Computed values

| Crystal | Space group | Case | Method | Result |
|---|---|---|---|---|
| Sc2RuPd | P4/mmm | - | DFT-HSE06 | N(E) within ~0.4 eV of E_F 0.258 states/eV per atom |
| PtAu (100) surface | Cmmm, No. 65 | d_slab = 5.6 Å | DFT-r2SCAN | specific surface energy 1.9 J/m² |